Formula; Case; Theory; Remark; ΔE_sub of Ru relative to the most stable Ru state there [eV]
Ru diffusion along the coincident-site Rh(111)/Al2O3(0001) heterointerface (Al-terminated α-Al2O3); 3:1 heterointerface supercell, azimuthal angle 30°, misfit strain of -2.2% and -2.2% accommodated in Al2O3; PBEsol; "the same calculation in r2SCAN missed its lab check; an idealized interface; the cell's two interfaces act on each other across the thin layer"; 0.00